Computed values

According to PET-OMat-S (machine-learned potential), FeTaB2 [Pnma] has an elastic Debye temperature θD of 623.9 K.